DFT results

r²SCAN gives Bi2GaSc6 (space group P-62m, no. 189) a modulus of the bismuth nuclear quadrupole coupling e²Qq/h of 32.4 MHz and a frequency of the uppermost Bi NQR line of 5.40 MHz.
r²SCAN predicts that Sr2Rh4GeAs3 (space group P-4m2) has a modulus of the germanium nuclear quadrupole coupling e²Qq/h of 49.7 MHz and a frequency of the uppermost Ge NQR line of 8.29 MHz.
r²SCAN predicts that BaMg2P2O8 (space group R-3, no. 148) has a modulus of the magnesium nuclear quadrupole coupling e²Qq/h of 1.17 MHz, a frequency of the uppermost Mg NQR line of 0.351 MHz, an electric field gradient (EFG) Vzz at phosphorus nuclei of -2.75 ×10²¹ V/m² and an EFG asymmetry parameter η at the P site of 0.00.
r2SCAN+rVV10 gives Cs2RuCl6 (space group Fm-3m) a modulus of the ruthenium nuclear quadrupole coupling e²Qq/h of 236 MHz, a frequency of the uppermost Ru NQR line of 70.6 MHz, an electric field gradient (EFG) Vzz at chlorine nuclei of 17.9 ×10²¹ V/m², an EFG asymmetry parameter η at the Cl site of 0.30, a modulus of the chlorine nuclear quadrupole coupling e²Qq/h of 35.4 MHz and a frequency of the uppermost Cl NQR line of 18.0 MHz.